{"compound": "K3CuSnSi3", "space_group": "Pmn21", "method": "DFT-r2SCAN", "shear modulus [GPa]": 11, "Young's modulus E [GPa]": 29}